[rev-vdW-DF2] CH3CH(CH3)NC(CH2)NCH(CH3)CH3 adsorbed on Al/Cu-terminated η2-CuAl(001) (axes b < c < a): shortest interfacial C–Al bond, adsorbate C to surface Al = 2.17 Å, shortest interfacial N–Al bond, adsorbate N to surface Al = 1.96 Å, shortest interfacial N–Cu bond, adsorbate N to surface Cu = 2.22 Å, maximum C-C bond length within the adsorbate = 1.53 Å, longest intra-adsorbate C-N bond length = 1.51 Å
[ωB97M-V/C-PCM//B3LYP-D4] Si–N bond cleavage in SiF3-NHCH3 (a cluster model of SiCN) by HF together with H3O⁺ in aqueous solution, 3 additional explicit water molecules, 1 M preassociated etchant, associative pathway (remark: this method missed its lab check; the change with temperature is unreliable; ωB97M-V's Si-N barriers are far below those from measured etch rates): log10 of the Eyring rate constant per bond (s⁻¹) at 80 °C and 1 M preassociated etchant = 1.4